Computed values

crystal & symmetry & method & remark & reciprocal of the direction-averaged inverse hole effective mass [m_0] \\
\hline
BiKO$_{6}$Sn$_{2}$ & P4mm & r²SCAN & doubtful & 1.863 \\
Be$_{2}$Bi$_{3}$PSi$_{2}$ & C2 & rVV10 & - & 0.147 \\
Be$_{2}$N$_{3}$P & Cmc2$_{1}$ & rMS-RPBEl & - & 0.969 \\
ordered W$_{0.5}$Mo$_{0.5}$Se$_{0.25}$S$_{1.75}$ & P1 & DFT-LDA & - & 0.752 \\